DFT results

DFT-r2SCAN run on T′-La2CuO4, (001) surface, terminated by half a plane of CuO2, with La beneath, from the bulk band edges finished: VBM depth below vacuum = 6.0 eV
DFT-HSE06 run on Zn2SiO4 [R-3], (11-20) surface, ending in half a plane of O over 2 O and Zn2Si, from the bulk band edges finished: VBM depth below vacuum = 8.8 eV
DFT-HSE06 run on BaRh2(P2O7)2 [#2], (010) surface, terminated by half a plane of Ba, with O beneath, from the bulk band edges finished: VBM depth below vacuum = 6.4 eV
DFT-r2SCAN run on Bi2MgS4 [C2/m], (001) surface, ending in S over Bi, from the bulk band edges finished: VBM depth below vacuum = 5.5 eV
DFT-r2SCAN run on Cu2ZnSnSe3S [#1], (1-10) surface, ZnSe-terminated, with CuSe beneath, from the bulk band edges finished: VBM depth below vacuum = 5.5 eV
r2SCAN+U run on Ba2NiF6 [I4/mmm], (103) surface, ending in half a plane of F over F and F, from the bulk band edges finished: VBM depth below vacuum = 7.5 eV
r2SCAN+rVV10 run on Ge4Te3S [#13], (001) surface, Ge-terminated, with Ge and Te3S beneath, from the bulk band edges finished: VBM depth below vacuum = 4.3 eV
DFT-r2SCAN run on cubic K2Sn2O3, (100) surface, O-terminated, with Sn4O2 beneath, from the bulk band edges (remark: The ionisation energy lies outside the usual range, so it may be wrong) finished: VBM depth below vacuum = 3.4 eV
DFT-r2SCAN run on InGaO3 [#148], (10-11) surface, O-terminated, with Ga beneath, from the bulk band edges finished: VBM depth below vacuum = 8.2 eV
DFT-r2SCAN run on beta-NH4LiSO4 [#33], (010) surface, H-terminated, with H, NO and 2 H beneath, from the bulk band edges finished: VBM depth below vacuum = 6.4 eV
DFT-HSE06 run on WMoO6 [#38], (100) surface, terminated by half a plane of O, with WO2 beneath, from the bulk band edges finished: VBM depth below vacuum = 8.8 eV
DFT-r2SCAN run on Cr4GeS8 [#216], (111) surface, Cr-terminated, with 4 S beneath, from the bulk band edges finished: VBM depth below vacuum = 4.7 eV
DFT-HSE06 run on KNaNdNbO5 [#129], (101) surface, Na-terminated, with 2 O beneath, from the bulk band edges (remark: 4f levels left out) finished: VBM depth below vacuum = 5.2 eV
DFT-HSE06 run on Bi2ZnF12 [#2], (011) surface, F-terminated, with F and F beneath, from the bulk band edges finished: VBM depth below vacuum = 12.4 eV
DFT-r2SCAN run on MgSnF4 [#2], (111) surface, SnF-terminated, with F beneath, from the bulk band edges finished: VBM depth below vacuum = 6.0 eV
DFT-HSE06 run on WN2 [#227], (311) surface, terminated by half a plane of N, with W beneath, from the bulk band edges finished: VBM depth below vacuum = 5.9 eV